| formula | space group | method | result |
|---|---|---|---|
| PrHBr2 | R3m, no. 160 | r2SCAN+rVV10 | hole effective mass in the ab plane 1.3 m_0; hole effective mass along the c axis 1.2 m_0 |
| C3H4LiN7O | P-1, no. 2 | r2SCAN+rVV10 | avg. Bader charge (Li) 0.90 e; avg. Bader charge (C) 1.21 e; avg. Bader charge (O) -1.35 e; avg. Bader charge (N) -0.70 e; avg. Bader charge (H) 0.42 e |
| Sc2ZnSn | P4/mmm, no. 123 | r2SCAN | formation energy per atom -0.52 eV atom⁻¹ |
| Rb2VI5 | Cm | r2SCAN+U+rVV10 | conduction-band density-of-states effective mass 14 m_0; effective DOS Nc (T = 300 K) 1.3e+21 per cm³; ΔE to next CB (same spin) 0.25 eV; hole effective mass mh* 1.2 m_0; density-of-states mass md* for holes 2.0 m_0; effective density of states for holes at room temperature 7.1e+19 per cm³ |